DFT results

Task: estimate the DFT-r2SCAN result for a complex of S at a substitutional site and Sn at a substitutional site in diamond cubic Si (Fd-3m) (ground-state configuration in each charge state).
Answer: V_rel (q = +2, EF = VBM) 11.8 Å^3, relaxation volume in charge state +2 with the Fermi level at the conduction band minimum 6.1 Å^3, dE_f/dε_∥ ((001) biaxial strain, tension positive, charge state +2, EF = E_VBM) -90 meV/%, lowest slope of formation energy vs. tensile strain among defect orientations, uniaxial stress along [110], charge +2, Fermi level at the valence band maximum -44 meV/% and upper limit over orientations of the formation energy vs. tensile strain slope, uniaxial stress along [110], charge +2, Fermi energy at the valence band edge -41 meV/%

Q: What does DFT-r2SCAN give for Hf on Al's site next to Ti on Al's site in wurtzite AlN (P63mc) (in its lowest form at each charge) (remark: the spin is unsure; not checked against measurements)?
A: The V_rel (q = -1, EF = VBM) is 15.9 Å^3, the relaxation volume in charge state -1 with the Fermi level at the conduction band minimum is 9.2 Å^3, the dE_f/dε_∥ ((001) biaxial strain, tension positive, charge state -1, EF = E_VBM) is -433 meV/%, the lowest slope of formation energy vs. tensile strain among defect orientations, uniaxial stress along [100], charge -1, Fermi level at the valence band maximum is -180 meV/% and the upper limit over orientations of the formation energy vs. tensile strain slope, uniaxial stress along [100], charge -1, Fermi energy at the valence band edge is -113 meV/%.